{"compound": "IrPtSnSiSb", "space_group": "P21/c", "method": "r2SCAN+rVV10", "calculated Eg [eV]": 0.00}